DFT results

Formula; Space group; System; Functional; Remark; Result
SrInAlGe2; P3m1, trigonal; Al-site Sn, 1 in 9; DFT-PBEsol; -; mean density of states in a window of roughly ±0.4 eV centred on E_F 0.173 states/eV per atom
Fe2CoPt9; P4/mmm; -; DFT-PBEsol; not the ground state; "mean density of states in a window of roughly ±0.4 eV centred on E_F 1.150 states/eV per atom; spin polarization near the Fermi level -39.09 %; maximum atom-resolved spin moment 3.228 Bohr magnetons"